DFT results

- LuAgS$_{2}$ [C2]: PET-OMat-S+D3(BJ) (machine-learned potential) modulus of rigidity (Hill average) 28.41 GPa, Hill Young's modulus E$_{H}$ 75.69 GPa, polycrystalline Poisson's ratio ν (Hill average) 0.332, isotropic aggregate V$_{P}$ 4.019 km s⁻¹, transverse wave speed c$_{T}$ in a polycrystalline solid 2.014 km s⁻¹, elastic Debye temperature θ$_{D}$ 245.5 K
- Ga$_{3}$BP$_{4}$ [P$\bar{4}$m2], +2.25% biaxial strain parallel to (001), zero out-of-plane strain: GFN1-xTB (tight binding) (remark: without LO-TO splitting) highest Γ-point phonon frequency 556 cm^-1